solid Mn(C4H11NO)(acac)2 (C4H11NO has SMILES CN(C)CCO), 2 formula units per primitive cell of the P-1 molecular crystal by rev-vdW-DF2 (remark: this method missed its lab check on differences between like compounds) => vibrational zero-point energy of the vapour relative to the solid -4.0 kJ mol⁻¹